DFT results

| Crystal | Space group | Case | Method | Remark | Result |
|---|---|---|---|---|---|
| SrCu2SiSSe3 | #1 | - | HSE06 | - | calculated min. direct gap 2.203 eV |
| LiRh2Sn | Fm-3m | - | HSE06 | - | min. optical phonon freq. at Γ (imag. as negative) 193.4 cm⁻¹ |
| H8N2IBr | P4mm | - | HSE06+D3 | - | ω_max(Γ) of the simulation cell 3292 cm⁻¹; alloy formation enthalpy from the P4/nmm parent compounds H4NI and H4NBr 4.108 meV atom⁻¹ |
| FrLuS2 | #194 | - | r2SCAN | without LO-TO splitting | maximum zone-center phonon frequency (no LO-TO splitting) 286 cm⁻¹ |
| RbKZnO2 | #107 | - | PBEsol | - | calculated min. direct gap 2.040 eV |
| YRhAuAg | #47 | - | r2SCAN | - | heat of formation -0.59 eV/atom |
| IrCuAl2 | #123 | - | r2SCAN | - | calculated VBM–CBM gap 0.00 eV |
| Mg3Zn3S2Se2Te2 | #1 | - | r2SCAN+D4 | - | alloy formation enthalpy from the Cm parent compounds Zn3SSeTe and Mg3SSeTe 22.65 meV atom⁻¹ |
| Rb2Na2ZrS3Se | P1 | on the lattice of Cs2Na2ZrS3Se | r2SCAN | without LO-TO splitting | maximum zone-center phonon frequency (no LO-TO splitting) 377 cm⁻¹ |
| Mo2Co | #140 | - | HSE06 | - | heat of formation 0.35 eV/atom |
| MgCd2S3 | #156 | - | LDA | - | calculated min. direct gap 1.192 eV |
| LiAuH2 | #166 | - | mBJ | - | CBM effective mass 0.17 m₀ |